DFT results

At the r2SCAN+rVV10 level, a Si atom (in C3H9Si; bonded to 3 C, and to O of the surface) of the adsorbed product of the step SiMe3(NMe2) → SiMe3* + NMe2* on Ru(0001)-p(2×2)-O (θ = 1/4, hcp sites) (adsorbed at an areal density of 0.99/nm²) (remark: the product may have lower forms) shows a shortest bond length Si-C of 1.86 Å, a longest bond length Si-C of 1.87 Å, a bond length Si-O (to the surface) of 1.68 Å and a height above the adsorbate-free surface's top heavy atom of 2.0 Å.

At the HSE06 on r2SCAN geometries level, an O atom (bonded to 2 In and 1 Ga; 1.57 Å from the defect) at interstitial H (charge -1; as a hydroxyl; nearest metals Ga at 2.3 Å, In at 2.4 Å, Ga at 2.4 Å, Ga at 2.6 Å and In at 3.0 Å) in InGaZnO4 (amorphous) (remark: such values missed their lab check; a learned potential made the glass; metals trap two of the electrons, and in HSE06 such forms are almost never as stable as charge +1; includes a lasting rearrangement of the glass) shows a quadrupole coupling C_Q of ¹⁷O of 4.77 MHz.

According to transition-state theory on r2SCAN+rVV10, pinacolborane adsorbed on a-SiO2 slab with 4.1 surface OH per nm² (cell footprint 1.45 nm², gas pressure set to 10 Pa) (remark: not checked against measurements; one patch of a glass that a learned potential made; the slab has a lower form) has a log10 of the equilibrium fractional coverage by the intact molecule, ignoring reactions (250 °C) of -4.3.

According to r2SCAN molecular dynamics, the recoil ejection of S from the surface of monolayer of WS2 (kick 25° from the outward normal at a random open azimuth to the S atom, which has 3 S-W bonds to the surface and is outermost, 1.39 nm² cell at 0 K, one trajectory after a recoil of 6.614 eV) has a force pulling the S back (at 234.42 fs) of 0.11 eV/Å.

At the HSE06 (relaxed in HSE06) level, an interstitial N2 molecule in amorphous In-Ga-Zn oxide (In:Ga:Zn = 3:1:2) (at a site beside a void where it rests at charge 0 as an N2 molecule, with N bonded to In at 2.56 Å, and N bonded to no metal, Fermi level at the conduction band minimum, against N2 gas) (remark: a learned potential made the glass; not checked against measurements; without dispersion; one site in one model) shows a formation energy (charge 0) of 1.49 eV.

According to DFT-PBEsol, polar orthorhombic (Pca21) Hf0.5Zr0.5O2 with Sn on 6.25% of the cation sites and uncompensated vacancies on 3.12% of the O sites (stress-free, one quasi-random Hf15Zr15Sn2O62 cell, uniform polarization reversal through the tetragonal structure) (remark: the same calculation in r2SCAN+rVV10 missed its lab check; the tetragonal structure is distorted; real films switch at far lower fields) has an intrinsic coercive field from the path's steepest slope (forward) of 11.7 MV/cm and an intrinsic coercive field from the path's steepest slope (backward) of 5.6 MV/cm.

According to DFT-PBEsol, the polar Pca2₁ phase of Hf0.5Zr0.5O2 with 9.38 cat.% Pb and compensating vacancies on 4.69% of O sites (zero stress, one Zr15Hf14Pb3O61 SQS supercell, best unconstrained minimum-energy path found for switching 32 f.u.) (remark: not checked against measurements) has a switching barrier of 41.0 meV per formula unit.

According to DFT-HSE06, an antimony-on-zirconium substitution (Sb_{Zr}) in ZrO2 in Pca2_1 (Δμ_i = 0 for all elements, relative to the elemental phases) (remark: a hybrid suits this metal reservoir poorly; not checked against measurements) has a formation energy with Fermi level in mid gap of 7.25 eV, a most stable charge with Fermi level in mid gap of 1 e, a formation energy with Fermi level at valence band top (charge +1) of 4.49 eV and a formation energy with Fermi level at valence band top (charge -1) of 10.95 eV.

At the RPBE ΔSCF on r2SCAN+rVV10 geometries level, an As atom (bonded to 3 Rh of the surface) of reacted AsH3 (split into As (on Rh) and 3 × H (on Rh)) on uncovered (111) face of rhodium (adsorbed at an areal density of 1.01/nm²) (remark: not checked against measurements; other products may be lower) shows a core-level As 3d5/2 binding-energy shift (relative to As bonded to 3 H in gaseous AsH3, after adding the adsorbate-free surface's work function) of -3.35 eV.

At the r2SCAN + transition-state theory level, interstitial H in amorphous In-Ga-Zn oxide (In:Ga:Zn = 2:2:1) (mean over samples) (remark: a learned potential made the glass; the activation energy is too high, to judge by measurements) shows an activation energy of the defect's diffusivity (charge +1, 100 to 400 °C) of 1.22 eV.

At the ωB97M(2)//PBE0-D3(BJ) level, the gas-phase reaction InH2(OiPr) → InH3 + Me2CO (remark: not checked against measurements) shows a reaction enthalpy at 298 K of 88.6 kJ/mol.

According to rev-vdW-DF2//r2SCAN+rVV10, an inhibitor layer of pinacolborane (bound by HBpin + H* → BC6H12O2* + H2) on a-Si3N4 with 4.3 NH2/nm² and 4.3 NH/nm² (lateral cell area: 1.16 nm²) (remark: r2SCAN+rVV10 missed its lab check on layers' densities and losses; one patch of a glass that a learned potential made; the slab has a lower form) has a saturation coverage (until sites run out or further molecules gain over 0.5 eV less than the first) of 1.7 molecules per nm².